Computed values

| compound | space group | functional | D(E) averaged from about 0.2 eV below to about 0.2 eV above EF [states/eV per atom] | mean Fermi velocity ⟨vF⟩ [10⁵ m/s] | orientationally averaged unscreened plasma frequency [eV] | (ρλ)_avg over directions [10⁻¹⁶ Ω m²] |
|---|---|---|---|---|---|---|
| Y2ZnIn | Amm2 | r²SCAN | 0.863 | 3.153 | 3.289 | 19.28 |